Calculated properties

formula; symmetry; system; method; remark; A_iso(¹³C) [MHz]; ¹³C anisotropic hyperfine parameter b (A∥ = a + 2b) [MHz]; spin density integrated over the atom's Voronoi cell [electrons]
4H-SiC; P63mc; Mg on Si's site next to interstitial C, 4H polytype, charge -1, spin 1/2, on the quasi-cubic site of Si, about Cs symmetry, nucleus: C with 4 Si at 1.88 to 1.91 Å, 2.7 Å from the atom with the most spin, mean of 2 alike; DD-PBE0 on HSE06 geometries; -; 52.5; 4.53; 0.049
cubic diamond (C); -; substitutional Fe, charge +1, spin 1/2, about D2d symmetry, nucleus: C with 4 C at 1.51 to 1.55 Å, 2.54 Å from the atom with the most spin, mean of 4 alike; PBEsol on HSE06 geometries; not a gapped ground state in this method; 9.17; 1.62; 0.009